Q: What does PBE give for the N_O defect in rhombohedral BiGaO3 [R3c] (with 16.7% nitrogen)?
A: The cell spin magnetic moment is 0.999 Bohr magnetons and the maximum local spin moment is 0.404 Bohr magnetons.

Task: estimate the PBEsol result for the (110) surface of InCo [Pm-3m] (13.0 Å film).
Answer: total magnetic moment per atom 0.03 μB/atom

Q: What does PBE give for the (100) surface of Co2NiSi6 [I4/mmm] (5.6 Å film)?
A: The workfunction is 4.99 eV.

Task: estimate the PBEsol result for a neutral S vacancy (site 1 of 6) in a sheet of As2S3 (20-atom cell).
Answer: z_max − z_min of the atomic positions 2.704 angstrom, mean outward displacement of first-shell atoms from the defect site -0.378 angstrom and maximum change in position of a host atom 1.163 angstrom

Task: estimate the LDA result for an isolated sheet of monoclinic TiPtSe2Te2 [Cm] (N = 2 layers) (remark: doubtful).
Answer: VBM depth below vacuum 5.00 eV

Q: What does PBE give for the (001) surface of rock-salt TlBr [Fm-3m] (10.2 Å film)?
A: The computed minimum vertical band gap is 2.608 eV.
Experimentally, bulk TlBr (Pm-3m) has a smallest direct gap of 3.02 eV.

Task: estimate the PBE result for the (11-20) face of rhombohedral RuNi [R-3m] (film 7.9 angstroms in thickness).
Answer: workfunction 4.53 eV

Q: What does MACE-MPA-0 (machine-learned potential) give for Cd substituting for Ga in CuAu-ordered InGaP2 [P-4m2] (1 in 8)?
A: The substitution energy is 0.51 eV.

Task: estimate the r²SCAN result for the (100) face of tetragonal Bi2OSe2 [P4/nmm] (film 8.1 angstroms in thickness).
Answer: electron affinity 4.42 eV

Task: estimate the PBE result for GaScPN [I-4m2].
Answer: ΔEf -0.57 eV atom⁻¹

Q: What does r²SCAN give for tetragonal Sr2H2BrCl [P4mm]?
A: The electron effective mass is 0.56 mₑ.

Task: estimate the PBE result for an isolated sheet of BaCaBi2S4F2 (remark: doubtful: the cell and its end members may not have kept one structure).
Answer: enthalpy of mixing from the two-dimensional end members CaBiS2F and BaBiS2F of the same structure type 12.18 meV per atom

Task: estimate the PBEsol result for rhombohedral K3TeF [R-3m].
Answer: mean atomic volume 28.3 Å3/atom

Q: What does HSE06 give for orthorhombic FeAlF5 [Immm]?
A: The maximum local spin moment is 3.754 Bohr magnetons.

Task: estimate the PBE result for monoclinic PdNiSi2 [P2_1/m].
Answer: density of electronic states g(E) within roughly 0.2 eV on either side of the Fermi level 0.347 states/eV per atom

Task: estimate the PBE+D4 result for the neutral V_Si defect in low cristobalite (silicon dioxide) (simulation box of 24 atoms).
Answer: computed largest energy gap near the Fermi level 4.874 eV and computed gap between the highest occupied and lowest unoccupied levels 0.963 eV
When undoped SiO2 (phase not stated) is measured, the band gap is 9.0 eV (300 K).

Task: estimate the LDA result for the (11-20) face of rhombohedral La2GaAlO6 [R-3] (film 5.4 angstroms in thickness).
Answer: average nearest-neighbor distance 1.937 angstrom, distance between the top and bottom atomic planes of the slab 4.696 angstrom and shortest interatomic contact 1.800 angstrom

Task: estimate the PET-OMat-S+D3(BJ) (machine-learned potential) result for CuAu-ordered AlGaAs2.
Answer: θD from the mean sound velocity 348.1 K

Task: estimate the HSE06 result for rhombohedral Sb2Se2Te [R-3m].
Answer: computed minimum vertical band gap 0.397 eV

Task: estimate the HSEsol result for an isolated sheet of rhombohedral C (carbon) [R-3m] (N = 4 layers).
Answer: computed energy band gap 0.00 eV
Measurements on C (graphene, P6/mmm) find a band gap of 0.26 eV (film, epitaxial monolayer on SiC, substrate-induced gap).

Task: estimate the PBEsol result for the (001) surface of FeB-type TiSi [Pnma] (12.4 Å film).
Answer: density of electronic states g(E) within roughly 0.2 eV on either side of the Fermi level 0.778 states/eV per atom

Q: What does PBEsol give for the neutral V_P defect (site 4 of 4) in trigonal In2GaP2Sb [P3m1] (36-atom host supercell, chemical potentials taken from the elemental phases)?
A: The E_f is 2.28 eV.

Q: What does PBE+D3(BJ) give for the Sn_As defect (site 2 of 5) in trigonal Al6As5Sb [P3m1] (1 in every 20 substituted) (remark: doubtful: the moment doesn't fit the electron count, so bands are partly filled on this k-mesh)?
A: The computed largest energy gap near the Fermi level is 0.541 eV and the computed gap between the highest occupied and lowest unoccupied levels is 0.000 eV.

Task: estimate the PBEsol result for the (10-10) surface of PdNiSi [P-62m] (10.6 Å film).
Answer: average nearest-neighbor distance 2.329 angstrom, distance between the top and bottom atomic planes of the slab 9.181 angstrom and shortest interatomic contact 2.268 angstrom